Simulation summary

With r2SCAN-D4//ωB97X-D3(BJ), we obtain for the gas-phase dissociation LaPhCl2 → LaCl2 + Ph (remark: not checked against measurements) a 0 K bond dissociation energy of 3.13 eV. With PBEsol on HSE06 geometries, we obtain for Cd on Ga's site next to In on Ga's site in wurtzite GaN [P63mc] (charge 0, spin 1/2, about Cs symmetry, nucleus: Ga with 4 N at 1.93 to 1.95 Å, 1.95 Å from the atom with the most spin, mean of 2 alike) (remark: the isotropic part lacks core polarization) a gallium-69 contact hyperfine constant of -42.4 MHz and a ⁶⁹Ga anisotropic hyperfine parameter b (A∥ = a + 2b) of 1.47 MHz. Calculations on COOH on I/Mo(110) at an I precoverage of 5.3 atoms/nm² (1.12 nm² cell) with rev-vdW-DF2 (remark: this method missed its lab check on clean surfaces) yield a formation energy w.r.t. H₂O(g) + CH₄(g) + H₂(g) of 1.18 eV and a ΔΔE_ads vs. clean surface (positive = weaker binding) of 0.62 eV. With PBEsol ΔSCF on r2SCAN geometries, we obtain for an Al atom (bonded to 1 N at 2.07 Å and 5 Ti at 2.65 to 3.00 Å; bonded to the added N; in the electrode's outer plane) at interstitial N (0.3 Å outside the electrode's outer plane) in a stack of amorphous HfO₂ film with Ti₃AlC(001) top and bottom electrodes (remark: atoms' shifts narrowly missed their lab check; one small model of the interface; the stack's own moments are left out) an Al 2p core-electron binding energy (CEBE) from the Fermi level, with one-line calibration to experiment of 72.55 eV. Calculations on an In atom (with a share of the trapped electrons; neighbours O at 2.05, 2.12 and 2.18 Å; nearest metal In at 2.81 Å; 3.8 Å from the defect) at interstitial H (charge -1; as a hydroxyl; nearest metals In at 2.6 Å, In at 2.6 Å, In at 2.7 Å, Ga at 3.1 Å and In at 3.1 Å) in amorphous oxide with a metal composition of In:Ga:Zn = 4:1:1 with LAK ΔSCF on r2SCAN geometries (remark: not checked against measurements; a learned potential made the glass; metals trap two of the electrons, and in HSE06 such forms are almost never as stable as charge +1; includes a lasting rearrangement of the glass; without the cell's charged background, about 0.2 eV higher per unit of positive charge) yield an In 3d core-level binding energy shift relative to the In average in the defect-free film of 0.00 eV. With r2SCAN with HSE06 band edges, we obtain for Pt_Nb in zeta-niobium pentoxide (remark: spin-orbit coupling matters here, and is left out; less sure for a partly filled d or f shell; a charge may not be stable; a lower state may be missing; the host's gap is unsure) an ε(2-/3-) − Ev of 3.85 eV and an Ec − ε(2-/3-) of 0.21 eV. Calculations on the reaction SiHCl3* → SiHCl2* + Cl* on Si-terminated MnP-type RhSi(011) (axes b < a < c) precovered with 3.8 PF3 per nm² (1.58 nm² cell) with RPBE//rev-vdW-DF2 (remark: the clean surface's value is doubtful; it binds differently on the clean surface) yield a TS energy shift, covered minus clean surface, gas-referenced of 1.98 eV. Calculations on the aqueous cleavage of the Si-As bond of SiF3-AsH2 (a cluster model of arsenic-doped silicon) by F⁻ (3 further explicit waters, etchant at 1 mol/L, associative path) with LC-ωPBE-D3(BJ)/SMD//B3LYP-D4 (remark: this method missed its lab check; the change with temperature is unreliable) yield a log10(k_Eyring/s⁻¹) per bond at 80 °C with 1 mol/L etchant of 4.5. Calculations on an O atom (bonded to 1 In and 3 Zn; 2.41 Å from the defect) at an O vacancy holding two H (charge 0; as two H on metals; the missing O was bonded to 3 In and 1 Zn; nearest metals In at 1.7 Å, Zn at 2.3 Å, In at 2.4 Å, In at 2.7 Å and In at 3.6 Å) in amorphous oxide of In and Zn in the atomic ratio 1:3 with LAK on r2SCAN geometries (remark: such values missed their lab check; a learned potential made the glass) yield a C_Q (e²qQ/h) of ¹⁷O of 3.05 MHz. Calculations on the surface reaction H₂(ad) → 2 H(ad) on Ir(211) with coadsorbed acetylacetonate (acac) at 2.2 nm⁻² (1.82 nm² cell, acac: acetylacetonate) with optB88-vdW//rev-vdW-DF2 (remark: the same calculation in rev-vdW-DF2 missed its lab check on clean surfaces' barriers; the saddle is mainly another motion than the bond's breaking; the clean surface's value is doubtful; the clean surface's cell may differ in width) yield a TS energy shift, covered minus clean surface, gas-referenced of 0.06 eV. Calculations on a Zn atom (with a share of the trapped electrons; neighbours O at 2.05, 2.06 and 2.14 Å; nearest metal Zn at 2.42 Å; 3.67 Å from the defect) at interstitial H (charge -1; as a hydroxyl; nearest metals Zn at 2.3 Å, Zn at 2.3 Å, Zn at 2.4 Å, Zn at 2.6 Å and Zn at 2.9 Å) in amorphous oxide of Ga and Zn in the atomic ratio 1:5 with HSE06 ΔSCF on r2SCAN geometries (remark: not checked against measurements; a learned potential made the glass; it may ionize in a larger cell; metals trap two of the electrons, and in HSE06 such forms are almost never as stable as charge +1; includes a lasting rearrangement of the glass; without the cell's charged background, about 0.2 eV higher per unit of positive charge) yield a Zn 2p core-level binding energy shift relative to the Zn average in the defect-free film of -0.53 eV. Calculations on Ag on Si's site in 3C-SiC [F-43m] (3C polytype, charge +1, spin 1, about C3v symmetry) with DD-PBE0 on HSE06 geometries yield a total silver spin population of 0.28 electrons, a total carbon spin population of 1.59 electrons and a total silicon spin population of 0.13 electrons.